clean, distorted cubic TaN(100) surface, surface Ta atom (bonded to 5 N, and to N of the adsorbate; 0.3 Å below the adsorbate-free surface's top heavy atom) beside intact adsorbed NO, coverage 0.65 per nm² by r2SCAN on r2SCAN+rVV10 geometries (remark: the thin slab distorts; the surface is metastable, as it has a lower form; a bond of the surface opens) => Q$_{Bader}$ of Ta (ground state) 2.24 e, Ta Bader charge (core-hole state, incl. hole charge) 1.83 e
amorphous Al2O3 between TaN(001) electrodes, Ta atom (bonded to 6 N at 2.24 to 2.30 Å and 1 Ta at 2.79 Å; 2.2 Å into the electrode from the electrode's outer plane) in a stack by r2SCAN (remark: one small model of the interface; the stack has a lower, rebuilt form) => topological (Bader) charge of Ta in the ground state 1.58 e
TiN(001)/a-Ta$_{2}$O$_{5}$/TiN(001) MIM structure, Ta atom (bonded to 5 O at 1.88 to 2.19 Å; 3.4 Å into the amorphous Ta2O5 from the electrode's outer plane) in a stack by r2SCAN (remark: one small model of the interface) => topological (Bader) charge of Ta in the ground state 2.95 e, increase in electron population on the core-hole atom from states within about 1 eV of the Fermi energy 0.71
baddeleyite-type hafnium oxide, $\mathrm{Ta_{Hf}}$–$\mathrm{Y_{Hf}}$ center, charge 0, atom: Ta with 7 O at 1.91 to 2.21 Å, part of the defect by r2SCAN => QTAIM atomic charge of Ta in the ground state 2.93 e
clean (110) surface of tantalum, surface Ta atom (bonded to 10 Ta, and to O and 2 C of the adsorbate; 0.1 Å above the adsorbate-free surface's top heavy atom) beside intact adsorbed acetylacetone (enol), coverage 0.81 per nm² by r2SCAN on r2SCAN+rVV10 geometries => Q$_{Bader}$ of Ta (ground state) 0.58 e, Ta Bader charge (core-hole state, incl. hole charge) -0.14 e
monoclinic zirconia, $\mathrm{Ta_{Zr}}$–$\mathrm{V_{Zr}}$ center, charge -3, atom: Ta with 7 O at 1.84 to 2.35 Å, part of the defect by r2SCAN => QTAIM atomic charge of Ta in the ground state 2.88 e
clean (110) surface of tungsten, Ta atom (in C8H24N4Ta; bonded to 4 N, and to W of the surface) of the adsorbed product of the step Ta(NMe2)5 → Ta(NMe2)4* + NMe2*, coverage 0.88 per nm² by r2SCAN on r2SCAN+rVV10 geometries (remark: the product may have lower forms) => Q$_{Bader}$ of Ta (ground state) 1.95 e, Ta Bader charge (core-hole state, incl. hole charge) 1.43 e, number of electrons gained by the adsorbate on core-hole formation from Bader analysis, which overestimates the charge transfer 1.23